Computed values

orthorhombic CaMnAl$_{4}$ in No. 51 / r²SCAN / formation enthalpy: -0.2 eV atom⁻¹
orthorhombic CoPt$_{2}$ in No. 63 / r²SCAN / formation enthalpy: -0.1 eV atom⁻¹
orthorhombic Ca$_{2}$RhGe in No. 38 / r²SCAN / formation enthalpy: -0.6 eV atom⁻¹
SrIn2NpBr8 in P2/m / r2SCAN+rVV10 / formation enthalpy: -1.5 eV atom⁻¹
monoclinic Y$_{5}$Te$_{5}$Se$_{2}$ in No. 12 / r2SCAN+rVV10 / formation enthalpy: -1.8 eV atom⁻¹
AgHgBr4 in C2/m / r2SCAN+rVV10 / formation enthalpy: -0.4 eV atom⁻¹
monoclinic Ba$_{3}$Rh$_{2}$Sn$_{4}$ in No. 12 / r²SCAN / formation enthalpy: -0.7 eV atom⁻¹
triclinic NbPd$_{4}$Cu$_{5}$ in No. 2 / r²SCAN / formation enthalpy: -0.1 eV atom⁻¹
monoclinic La$_{6}$Si$_{2}$N in No. 14 / r²SCAN / formation enthalpy: -0.7 eV atom⁻¹
monoclinic La$_{6}$As$_{3}$SeS$_{2}$ in No. 12 / r2SCAN+rVV10 / formation enthalpy: -2.2 eV atom⁻¹
tetragonal Cs$_{2}$MgSnS$_{4}$ in No. 82 / r2SCAN+rVV10 / formation enthalpy: -1.3 eV atom⁻¹
orthorhombic WNi$_{2}$Ir in No. 59 / r²SCAN / formation enthalpy: -0.1 eV atom⁻¹
tetragonal Cs$_{2}$OsCl$_{4}$F$_{2}$ in No. 139 / r2SCAN+rVV10 / formation enthalpy: -1.9 eV atom⁻¹
tetragonal Y$_{2}$Ni$_{4}$PtAs$_{3}$ in No. 115 / r²SCAN / formation enthalpy: -0.8 eV atom⁻¹
orthorhombic Rb$_{3}$GaSb$_{2}$ in No. 72 / r2SCAN+rVV10 / formation enthalpy: -0.5 eV atom⁻¹
rhombohedral SrPb$_{2}$NpO$_{6}$ in No. 146 / r²SCAN / formation enthalpy: -2.4 eV atom⁻¹
cubic MgTaRuIr in No. 216 / r²SCAN / formation enthalpy: -0.6 eV atom⁻¹
Ag(C8H6ON4S)(PF6) in Cm / r2SCAN+rVV10 / formation enthalpy: -0.7 eV atom⁻¹
monoclinic SrCu$_{2}$F$_{6}$ in No. 12 / r2SCAN+U / formation enthalpy: -2.6 eV atom⁻¹
hexagonal FeCo$_{6}$Ge in No. 187 / r²SCAN / formation enthalpy: 0.1 eV atom⁻¹
La2RuIr3Sb4 in P-4m2 / r²SCAN / formation enthalpy: -0.8 eV atom⁻¹
tetragonal Sr$_{4}$PbTe$_{5}$ in No. 139 / r2SCAN+rVV10 / formation enthalpy: -1.7 eV atom⁻¹
monoclinic C$_{16}$H$_{12}$CoN$_{6}$S$_{2}$ in No. 15 / r2SCAN+rVV10 / formation enthalpy: 0.0 eV atom⁻¹
tetragonal K$_{4}$OsO$_{4}$ in No. 87 / r²SCAN / formation enthalpy: -1.5 eV atom⁻¹